When a magnesium-on-molybdenum substitution in 2H-molybdenum(IV) sulfide (No. 194) is calculated with DFT-HSE06 (remark: this charge state isn't settled), the distance from the Mg atom to its nearest neighbour, S (charge -4) is 2.46 Å and the displacement of the Mg atom from the lattice site (charge -4) is 0.00 Å.